Calculated properties

monoclinic O<sub>4</sub>WZn by r2SCAN+rVV10 -> hole polaron level depth (ε<sub>pol</sub> − E<sub>VBM</sub>) 1.41 eV, hole self-trapping energy 0.345 eV
InNbO4 (P2/c) by r²SCAN -> hole polaron level depth (ε<sub>pol</sub> − E<sub>VBM</sub>) 1.67 eV, hole self-trapping energy 0.57 eV